First-principles data

[PBE] antifluorite potassium telluride(1 1 1), 14.3 Å thick layer: calculated energy band gap = 2.07 eV